First-principles data

We ran effective-mass theory with HSE06 parameters and dopant level, in ionisation statistics on +0.6%-strained GaAs with germanium doping of 2.2×10¹³ cm⁻³ and found that its carrier freezeout temperature (Tfo) is 36.6 K.
When +0.6%-strained InP with cadmium doping of 1×10¹³ cm⁻³ is calculated with effective-mass theory with HSE06 parameters and dopant level, in ionisation statistics, the carrier freezeout temperature (Tfo) is 46.3 K.
When Si with 1×10¹⁷ cm⁻³ Ga at +0.3% strain is calculated with effective-mass theory with HSE06 parameters and dopant level, in ionisation statistics, the carrier freezeout temperature (Tfo) is 169 K.
When +0.6%-strained GaP with beryllium doping of 1×10¹³ cm⁻³ is calculated with effective-mass theory with HSE06 parameters and dopant level, in ionisation statistics, the carrier freezeout temperature (Tfo) is 50.9 K.
We ran effective-mass theory with HSE06 parameters and dopant level, in ionisation statistics on +0.36%-strained Si with [Al] = 9 × 10¹⁴ cm⁻³ and found that its carrier freezeout temperature (Tfo) is 79.0 K.
We ran effective-mass theory with HSE06 parameters and dopant level, in ionisation statistics on +0.43%-strained GaP with Mg impurities at a density of 4×10¹⁴ cm⁻³ and found that its carrier freezeout temperature (Tfo) is 73.2 K.
When GaAs with 1×10¹³ cm⁻³ Si at −0.31% strain is calculated with effective-mass theory with HSE06 parameters and dopant level, in ionisation statistics, the carrier freezeout temperature (Tfo) is 33.9 K.
When +0.5%-strained Si with [B] = 1.5 × 10¹⁴ cm⁻³ is calculated with effective-mass theory with HSE06 parameters and dopant level, in ionisation statistics, the carrier freezeout temperature (Tfo) is 54.8 K.